{"compound": "TlAgI3", "space_group": "P21/m", "method": "r2SCAN+rVV10", "σ_abs/V for a small spherical nanoparticle in water at λ = 400–700 nm [μm²/μm³]": 6.8, "σ_abs/V for a small spherical nanoparticle in water at λ = 700–1350 nm [μm²/μm³]": 14}
{"compound": "Ta2WMo", "space_group": "Fm-3m", "method": "DFT (r2SCAN)", "σ_abs/V for a small spherical nanoparticle in water at λ = 400–700 nm [μm²/μm³]": 14, "σ_abs/V for a small spherical nanoparticle in water at λ = 700–1350 nm [μm²/μm³]": 4.3}
{"compound": "orthorhombic HfV3B4", "space_group": "Pmm2, orthorhombic", "method": "DFT (r2SCAN)", "σ_abs/V for a small spherical nanoparticle in water at λ = 400–700 nm [μm²/μm³]": 12, "σ_abs/V for a small spherical nanoparticle in water at λ = 700–1350 nm [μm²/μm³]": 4.7}
{"compound": "V2RhPd2", "space_group": "I4/mmm", "method": "DFT (r2SCAN)", "σ_abs/V for a small spherical nanoparticle in water at λ = 400–700 nm [μm²/μm³]": 9.5, "σ_abs/V for a small spherical nanoparticle in water at λ = 700–1350 nm [μm²/μm³]": 3.2}